{"compound": "amorphous Ga2O3", "system": "Ga atom (bonded to 4 O at 1.82 to 1.90 Å), defect-free, quenched sample 7", "method": "LAK on r2SCAN geometries", "remark": "such values missed their lab check; a learned potential made the glass", "NQCC C_Q for Ga-71 [MHz]": 20.2}
{"compound": "amorphous gallium-zinc oxide (5:1 Ga:Zn)", "system": "Ga atom (bonded to 4 O; to 5 O without the defect; 1.95 Å from the defect) at an O vacancy (charge +2; the missing O was bonded to 3 Ga and 1 Zn; nearest metals Ga at 1.9 Å, Ga at 2.3 Å, Zn at 2.5 Å, Ga at 2.8 Å and Ga at 3.0 Å)", "method": "DFT-r2SCAN", "remark": "such values missed their lab check; a learned potential made the glass; includes a lasting rearrangement of the glass", "NQCC C_Q for Ga-71 [MHz]": 13.1, "quadrupolar asymmetry": 0.49}
{"compound": "amorphous In-Ga oxide (In:Ga = 1:2)", "system": "Ga atom (bonded to 4 O at 1.80 to 1.87 Å) (the higher in coupling of 2 such), defect-free, quenched sample 8", "method": "LAK on r2SCAN geometries", "remark": "such values missed their lab check; a learned potential made the glass", "NQCC C_Q for Ga-71 [MHz]": 15.3}
{"compound": "amorphous indium-gallium oxide (2:1 In:Ga)", "system": "Ga atom (bonded to 4 O; 3.39 Å from the defect) at an O vacancy (charge +2; the missing O was bonded to 2 In and 2 Ga; nearest metals In at 1.8 Å, Ga at 2.1 Å, In at 2.2 Å, Ga at 2.6 Å and Ga at 3.4 Å)", "method": "LAK on r2SCAN geometries", "remark": "such values missed their lab check; a learned potential made the glass; includes a lasting rearrangement of the glass", "NQCC C_Q for Ga-71 [MHz]": 20.0}
{"compound": "amorphous indium-gallium oxide (1:5 In:Ga)", "system": "Ga atom (with a share of the trapped electrons; neighbours O at 1.79, 1.91 and 2.03 Å; nearest metal Ga at 2.43 Å; 1.8 Å from the defect) at an O vacancy (charge 0; the missing O was bonded to 1 In and 2 Ga; nearest metals Ga at 1.3 Å, Ga at 1.8 Å, In at 2.4 Å, Ga at 3.3 Å and Ga at 3.6 Å)", "method": "HSE06 on r2SCAN geometries", "remark": "such values missed their lab check; a learned potential made the glass", "NQCC C_Q for Ga-71 [MHz]": -37.0, "quadrupolar asymmetry": 0.55}
{"compound": "amorphous indium-gallium oxide (1:1 In:Ga)", "system": "Ga atom (neighbours O at 1.84, 1.85, 1.90 and 2.11 Å; H at 1.76 Å; nearest metal Ga at 2.88 Å; 1.76 Å from the defect) at interstitial H (charge -1; as H on metal; nearest metals Ga at 1.8 Å, In at 1.9 Å, In at 3.0 Å, In at 3.6 Å and In at 3.7 Å)", "method": "HSE06 on r2SCAN geometries", "remark": "such values missed their lab check; a learned potential made the glass; usually not the lowest form at this charge; includes a lasting rearrangement of the glass", "NQCC C_Q for Ga-71 [MHz]": -18.1, "quadrupolar asymmetry": 0.74}
{"compound": "a-In–Ga–Zn–O with cation ratio In:Ga:Zn = 1:4:1", "system": "Ga atom (neighbours O at 1.84, 1.90, 1.96 and 1.96 Å; H at 1.70 Å; nearest metal Ga at 3.20 Å; 1.7 Å from the defect) at interstitial H (charge -1; as H on metal; nearest metals Ga at 1.7 Å, Ga at 1.8 Å, Ga at 2.7 Å, Ga at 2.9 Å and Zn at 3.2 Å)", "method": "LAK on r2SCAN geometries", "remark": "such values missed their lab check; a learned potential made the glass; usually not the lowest form at this charge", "NQCC C_Q for Ga-71 [MHz]": 15.3, "quadrupolar asymmetry": 0.44}
{"compound": "a-In–Ga–Zn–O with cation ratio In:Ga:Zn = 2:3:1", "system": "Ga atom (bonded to 4 O; 2.33 Å from the defect) at an O vacancy holding two H (charge +2; as one H on metal and a hydroxyl; the missing O was bonded to 1 In and 2 Ga; nearest metals Ga at 1.9 Å, In at 1.9 Å, Ga at 3.1 Å, Ga at 3.2 Å and Ga at 3.6 Å)", "method": "DFT-r2SCAN", "remark": "such values missed their lab check; a learned potential made the glass; includes a lasting rearrangement of the glass", "NQCC C_Q for Ga-71 [MHz]": 18.1, "quadrupolar asymmetry": 0.43}